La4In3 [R-3], (11-20) surface, 14.6 Å film by DFT-HSE06 => near-Fermi-level density of states (DOS, window half-width ≈ 0.2 eV) 0.639 states/eV per atom
ordered Sb$_{2}$S$_{0.5}$Te$_{2.5}$, tellurium-site bismuth (Bi$_{\mathrm{Te}}$) (site 3 of 3) in a sheet, 1 out of 10 by DFT-HSE06 (remark: doubtful: this method may have relaxed the cell to another structure than the given one) => substitution energy 1.15 eV
MgCrF$_{6}$ (magnesium chromium fluoride) [P312], (11$\bar{2}$0) slab, 12.0 Å thin film by DFT-HSE06 => calculated energy band gap 0.15 eV
BeZnTe$_{2}$ (beryllium zinc telluride) [P$\bar{4}$m2], neutral beryllium vacancy (V$_{\mathrm{Be}}$), 32-site supercell, all Δμ = 0 relative to the elemental phases by DFT-PBEsol => E$_{form}$ 1.95 eV